| compound | symmetry | case | method | remark | result |
|---|---|---|---|---|---|
| In2Pd8Se | P4/mmm, No. 123 | cell and coordinates from the r²SCAN meta-GGA | r2SCAN + spin-orbit coupling + Boltzmann transport with a constant mean free path | the same calculation in r2SCAN missed its lab check | ordinary R_H (B ∥ a, B → 0, 295 K) 4.96 ×10⁻¹⁰ m³/C; initial slope dρ_H/dB of the ordinary Hall resistivity at 295 K for B ∥ c (negative if electron-like) 5.56 ×10⁻¹⁰ m³/C; direction-averaged ordinary low-field Hall coefficient R_H at 295 K (negative for electrons) 5.16 ×10⁻¹⁰ m³/C |
| gas-phase dissociation Si(NMe2)2 → Si(NMe2) + NMe2 | - | - | ωB97M-V//ωB97X-D3(BJ) | not checked against measurements | D_0 3.60 eV |
| NH on amorphous Al2O3 with 7.2 OH/nm² | - | 0.90 intact molecules per nm² | ωB97M-V//r2SCAN+rVV10 | not checked against measurements; one small patch, and a learned potential made the glass; the surface is metastable, as it has a lower form; at best metastable, as a reacted form is lower in r2SCAN+rVV10; a bond of the surface opens | E_ads (negative for stable adsorption) -1.39 eV |
| amorphous indium gallium zinc oxide with an atomic ratio of In:Ga:Zn = 3:1:2 | - | Ga atom (neighbours O at 1.89, 1.92, 1.95, 2.00 and 2.11 Å; nearest metal Zn at 2.81 Å; 4.25 Å from the defect) at interstitial H (charge 0; as H on metal; nearest metals Zn at 1.7 Å, Zn at 1.9 Å, Zn at 2.7 Å, In at 3.0 Å and Zn at 3.1 Å) | r2SCAN | a learned potential made the glass; the structure isn't a minimum in HSE06; this form is never the stable one in HSE06 | site-projected s spin magnetisation (PAW sphere) 0.002 electrons; p spin population ρ_p inside the atom's PAW sphere 0.003 electrons; d component of the site-projected spin magnetisation (PAW sphere) 0.002 electrons |
| SiO2(101) (α-cristobalite, single SiOH: 4.9 nm⁻²) | - | O atom (in C9H23HfN2O; bonded to C and Hf; accepting an H bond from O) of the adsorbed product of the step O-Hf(NEtMe)3* + iPrOH → O-Hf(NEtMe)2(OiPr)* + HNEtMe (earlier: Hf(NEtMe)4 binds at O-H and loses NEtMe as HNEtMe), surface coverage 0.61 nm⁻² | HSE06 ΔSCF on r2SCAN+rVV10 geometries | not checked against measurements; the product may have lower forms | core-level O 1s binding-energy shift (relative to O bonded to H and C in gaseous iPrOH) -2.00 eV |
| elementary step Al(CH3)I* + * → AlI* + CH3* on Mo(111) | - | - | rev-vdW-DF2 | - | Al-C bond length in the transition state (breaking bond) 3.60 Å; abs(ν_imag) at the TS, rigid slab 103 cm-1; net Bader charge on the adsorbate in the activated complex -0.27 e; ΔZPE‡ (forward) -0.03 eV |
| β-silicon nitride | - | interstitial C, total magnetic moment 1 μB for q = +1 and 2 μB for q = 0, metastable configuration at q = +1 | r2SCAN | - | mass-weighted lattice relaxation ΔQ between the +1 and 0 charge states 8.71 amu^½ Å; maximum displacement of any atom between the q = +1 and q = 0 geometries 2.05 Å |
| AlN(0001) surface (3/4 ML NH2 + 1/4 ML NH3 atop Al) bearing N-MoO2Cl* formed from N-H* and MoO2Cl2 with release of HCl | - | reaction MoO2Cl* + H2 → MoHO2* + HCl, slab cell with a surface area of 1.00 nm² | r2SCAN+rVV10 | not checked against measurements; the polar slab has an unscreened field; the precursor's own reaction is doubtful; the reference surface relaxed to a lower form | barrier height measured from the adsorbed state 1.49 eV; transition-state level, with the zero of energy at the separated reactants 1.40 eV; reaction energy to the fully separated products, referenced to the separated reactants 1.84 eV; reaction energy including product desorption, relative to the separated reactants, with the surface annealed 1.57 eV |